Q: What does DFT (PBEsol) give for Ni at the Si position (NiSi) (site 1 of 2) in LaYRh4Si4 (Cmmm) (1 in 12)?
A: The density of states within about 0.4 eV of the Fermi level is 0.487 states/eV per atom.